DFT-r2SCAN run on LaCu5Sn (Pnma, #62), (011) face finished: surface energy σ = 1.23 J/m²
r2SCAN+rVV10 run on BiBO3 (P21/c), (100) surface finished: electron affinity (semilocal DFT) = 1.96 eV, IE (semilocal DFT) = 5.65 eV